Compound & Symmetry & Theory & Result \\
\hline
CaGaSi & P6$_3$/mmc & r2SCAN & interband contribution to ε$_2$ at 0.5 eV 23; interband contribution to ε$_2$ at 0.75 eV 25; interband contribution to ε$_2$ at 1 eV 13; interband contribution to ε$_2$ at 1.25 eV 8.0; interband contribution to ε$_2$ at 1.5 eV 7.2; interband contribution to ε$_2$ at 2 eV 7.7 \\
AgF$_4$Ni & Cmmm & r2SCAN+U & interband contribution to ε$_2$ at 0.5 eV 5.9; interband contribution to ε$_2$ at 0.75 eV 4.1; interband contribution to ε$_2$ at 1 eV 0.50; interband contribution to ε$_2$ at 1.25 eV 0.16; interband contribution to ε$_2$ at 1.5 eV 2.7; interband contribution to ε$_2$ at 2 eV 1.6 \\
CoLa$_2$SrY & P4/mmm & r2SCAN & interband contribution to ε$_2$ at 3 eV 11; interband contribution to ε$_2$ at 5 eV 3.1 \\
Hf2Co2Ga & Immm & r2SCAN & interband contribution to ε$_2$ at 3 eV 15; interband contribution to ε$_2$ at 5 eV 9.4 \\
Co$_3$PtSc$_4$ & R$\bar{3}$m & r2SCAN & interband contribution to ε$_2$ at 0.5 eV 6.5; interband contribution to ε$_2$ at 0.75 eV 6.2; interband contribution to ε$_2$ at 1 eV 12; interband contribution to ε$_2$ at 1.25 eV 17; interband contribution to ε$_2$ at 1.5 eV 17; interband contribution to ε$_2$ at 2 eV 20 \\
Pd$_8$Se$_2$Te & C2/m & r2SCAN & interband contribution to ε$_2$ at 0.5 eV 75; interband contribution to ε$_2$ at 0.75 eV 53; interband contribution to ε$_2$ at 1 eV 36; interband contribution to ε$_2$ at 1.25 eV 28; interband contribution to ε$_2$ at 1.5 eV 20; interband contribution to ε$_2$ at 2 eV 16 \\
As$_3$La$_2$MgRh$_4$ & P$\bar{4}$m2 & r2SCAN & interband contribution to ε$_2$ at 0.5 eV 54; interband contribution to ε$_2$ at 0.75 eV 35; interband contribution to ε$_2$ at 1 eV 33; interband contribution to ε$_2$ at 1.25 eV 22; interband contribution to ε$_2$ at 1.5 eV 15; interband contribution to ε$_2$ at 2 eV 16 \\
In$_4$LaPt$_2$Sr & Amm2 & r2SCAN & interband contribution to ε$_2$ at 3 eV 11; interband contribution to ε$_2$ at 5 eV 6.0 \\
NbS$_4$Ti & P2/m & r2SCAN+rVV10 & interband contribution to ε$_2$ at 0.5 eV 3.2; interband contribution to ε$_2$ at 0.75 eV 8.3; interband contribution to ε$_2$ at 1 eV 6.9; interband contribution to ε$_2$ at 1.25 eV 7.2; interband contribution to ε$_2$ at 1.5 eV 9.5; interband contribution to ε$_2$ at 2 eV 9.0 \\
Al$_2$Cu$_5$Mg & I4$_1$/amd & r2SCAN & interband contribution to ε$_2$ at 0.5 eV 32; interband contribution to ε$_2$ at 0.75 eV 9.2; interband contribution to ε$_2$ at 1 eV 4.4; interband contribution to ε$_2$ at 1.25 eV 3.1; interband contribution to ε$_2$ at 1.5 eV 3.0; interband contribution to ε$_2$ at 2 eV 11 \\
AlRu$_2$Sn & Fm$\bar{3}$m & r2SCAN & interband contribution to ε$_2$ at 3 eV 11; interband contribution to ε$_2$ at 5 eV 4.9 \\
MgPtSrZn$_2$ & Imm2 & r2SCAN & interband contribution to ε$_2$ at 0.5 eV 74; interband contribution to ε$_2$ at 0.75 eV 80; interband contribution to ε$_2$ at 1 eV 46; interband contribution to ε$_2$ at 1.25 eV 27; interband contribution to ε$_2$ at 1.5 eV 18; interband contribution to ε$_2$ at 2 eV 11 \\
Ge$_2$NiPd$_3$ & Ibam & r2SCAN & interband contribution to ε$_2$ at 3 eV 14; interband contribution to ε$_2$ at 5 eV 7.2 \\
Ce$_3$Sn & Pm$\bar{3}$m & r2SCAN & interband contribution to ε$_2$ at 0.5 eV 78; interband contribution to ε$_2$ at 0.75 eV 55; interband contribution to ε$_2$ at 1 eV 48; interband contribution to ε$_2$ at 1.25 eV 40; interband contribution to ε$_2$ at 1.5 eV 25; interband contribution to ε$_2$ at 2 eV 21 \\
AgZn4 & Immm & r2SCAN & interband contribution to ε$_2$ at 0.5 eV 104; interband contribution to ε$_2$ at 0.75 eV 75; interband contribution to ε$_2$ at 1 eV 41; interband contribution to ε$_2$ at 1.25 eV 33; interband contribution to ε$_2$ at 1.5 eV 27; interband contribution to ε$_2$ at 2 eV 15 \\
CaCo$_3$Si$_2$ & P6/mmm & r2SCAN & interband contribution to ε$_2$ at 3 eV 6.3; interband contribution to ε$_2$ at 5 eV 8.0 \\
CrRuGa & I4mm & r2SCAN & interband contribution to ε$_2$ at 0.5 eV 25; interband contribution to ε$_2$ at 0.75 eV 18; interband contribution to ε$_2$ at 1 eV 25; interband contribution to ε$_2$ at 1.25 eV 22; interband contribution to ε$_2$ at 1.5 eV 24; interband contribution to ε$_2$ at 2 eV 30 \\
BInSc$_2$Zr & P4/mmm & r2SCAN & interband contribution to ε$_2$ at 0.5 eV 41; interband contribution to ε$_2$ at 0.75 eV 28; interband contribution to ε$_2$ at 1 eV 23; interband contribution to ε$_2$ at 1.25 eV 19; interband contribution to ε$_2$ at 1.5 eV 17; interband contribution to ε$_2$ at 2 eV 15 \\
AsSeY & Pnma & r2SCAN & interband contribution to ε$_2$ at 3 eV 7.5; interband contribution to ε$_2$ at 5 eV 10 \\
Ca$_2$Se$_3$Y & P$\bar{3}$m1 & r2SCAN+rVV10 & interband contribution to ε$_2$ at 3 eV 0.53; interband contribution to ε$_2$ at 5 eV 6.3 \\
O$_8$PW$_2$ & P2$_1$2$_1$2$_1$ & r2SCAN+U & interband contribution to ε$_2$ at 0.5 eV 0.64; interband contribution to ε$_2$ at 0.75 eV 0.30; interband contribution to ε$_2$ at 1 eV 0.36; interband contribution to ε$_2$ at 1.25 eV 2.1; interband contribution to ε$_2$ at 1.5 eV 3.2; interband contribution to ε$_2$ at 2 eV 2.4 \\
Fe2Pd3Ag & P4/mmm & r2SCAN & interband contribution to ε$_2$ at 3 eV 13; interband contribution to ε$_2$ at 5 eV 5.4 \\
GaGe$_4$Ir$_3$La$_2$ & P$\bar{4}$m2 & r2SCAN & interband contribution to ε$_2$ at 0.5 eV 62; interband contribution to ε$_2$ at 0.75 eV 40; interband contribution to ε$_2$ at 1 eV 26; interband contribution to ε$_2$ at 1.25 eV 32; interband contribution to ε$_2$ at 1.5 eV 23; interband contribution to ε$_2$ at 2 eV 13 \\
Ni2Cu3Ga & Cmcm & r2SCAN & interband contribution to ε$_2$ at 0.5 eV 67; interband contribution to ε$_2$ at 0.75 eV 46; interband contribution to ε$_2$ at 1 eV 38; interband contribution to ε$_2$ at 1.25 eV 30; interband contribution to ε$_2$ at 1.5 eV 23; interband contribution to ε$_2$ at 2 eV 17 \\